DFT results

Rh3Ga4 (R-3m), neutral Rh vacancy (14-fold site), 28-atom cell, Rh-rich by HSE (remark: doubtful: it includes the strain energy of another functional's geometry) => defect formation energy 1.80 eV
β-manganese tetraborate, Sn-for-B substitution (Sn_B) (site 1 of 2), 1/16 substitution by LDA => net spin moment of the cell 19 μB, largest spin moment on one atom 4.504 μB
Sc2Zn2O5 (R3m), neutral O vacancy (site 5 of 5), 36-atom cell, from the pure elements by GGA-PBEsol => defect formation energy 5.15 eV
trigonal ordered In0.5Al0.5As0.5Sb0.5 (P3m1), neutral As-on-In antisite defect (As_In), 36-atom supercell, referenced to the pure elements by HSE (remark: doubtful: it includes the strain energy of another functional's geometry) => defect formation energy 1.96 eV
MoSe4Ta, neutral Ta-on-Mo antisite defect (Ta_Mo) in a sheet, supercell size: 36 atoms by r²SCAN => density of states within about 0.4 eV of the Fermi level 0.444 states/eV per atom
tetragonal Co2PdSi2 (P4/mbm), (100) surface, thickness t = 9.9 Å by GGA-PBEsol => density of states within about 0.2 eV of the Fermi level 0.701 states/eV per atom
cubic thallium hexafluorogermanate (Fm-3m) by r²SCAN => hole mass (harmonic mean over directions) 1.308 m_e
monoclinic F5LaMn (C2/c) by PBEsol+DMFT (remark: not the ground state) => largest lasting moment of a d shell in the paramagnet 4.913 μB, largest instantaneous moment of a d shell 4.922 μB